Simulation summary

Calculations on LiTlGa2Cl8 in R-3 with r²SCAN shifted to the HSE06 gap with spin–orbit coupling yield an index of refraction at 589 nm for light polarized perpendicular to the c-axis of 1.85 and a RI at 589 nm (along c) of 1.83.
With r2SCAN, we obtain for MoNb₁₅O₄₁ in No. 5 an average partial charge on niobium by Bader partitioning of 2.91 e, an average partial charge on molybdenum by Bader partitioning of 2.77 e and an average partial charge on oxygen by Bader partitioning of -1.13 e.
With r2SCAN, we obtain for Yb₃Si₅ in No. 189 (remark: metallic, and in good metals electrons carry most of the heat) a bulk/shear modulus ratio of 0.93, a longitudinal sound velocity of 4.10 km s⁻¹, a S-wave velocity V_S of 2.72 km s⁻¹, an average acoustic velocity of 2.98 km s⁻¹, a T_Debye of 328 K and a minimum lattice thermal conductivity of 0.73 W/m·K.
With r²SCAN+U, we obtain for CoRaO₂Br in No. 63 a net spin moment of 0.00 μB per atom.
With r²SCAN+rVV10, we obtain for antiperovskite La3InO in Pm-3m a bulk modulus B of 73 GPa.
Calculations on Ni₈Mg₃Y in No. 160 with r2SCAN yield a spectral width of the indefinite-permittivity range of 0.00 eV and a mean imaginary part of the interband dielectric function from 800 to 2500 nm of 45.
Calculations on FrBeCl3 in C2/m with r²SCAN with spin–orbit coupling yield a magnitude of the valence-band spin splitting of 0.00 meV, a linear spin-splitting coefficient for holes of 0.00 eV Å, a spin splitting Δ_CB of 0.00 meV and a SOC-induced spin-splitting parameter α (conduction band) of 0.00 eV Å.
With r²SCAN+rVV10, we obtain for Na3PuTi2Te6 in C2/m a closest Ti–Te contact distance of 2.85 Å, a closest Na–Te contact distance of 3.07 Å and a closest Pu–Te contact distance of 3.09 Å.
Calculations on Hf2Pt3Zn2 in C2/m with r2SCAN yield an absorptive part of the interband relative permittivity at 3 eV of 9.7 and an absorptive part of the interband relative permittivity at 5 eV of 13.
With r2SCAN, we obtain for RuNi₄Y₂Ge₃ in No. 115 a ⟨V_Bader⟩(Y) of 14.8 Å3, a ⟨V_Bader⟩(Ni) of 14.3 Å3, a ⟨V_Bader⟩(Ru) of 18.3 Å3 and a ⟨V_Bader⟩(Ge) of 17.5 Å3.
Calculations on Y₃Ca₃Ge₄ in No. 38 with r2SCAN yield a ΔH_f of -0.79 eV per atom.
Calculations on C₃H₉Cl₃MnN₂O₂ in No. 29 with r²SCAN+U+rVV10 yield a nitrogen 2p occupation number per atom of 3.5, a normalized first moment of the occupied N 2p projected density of states about the VBM of -6.87 eV, a hydrogen 1s occupation number per atom of 0.5, a normalized first moment of the occupied H 1s projected density of states about the VBM of -7.58 eV, a manganese 3d occupation number per atom of 5.2 and a normalized first moment of the occupied Mn 3d projected density of states about the VBM of -2.28 eV.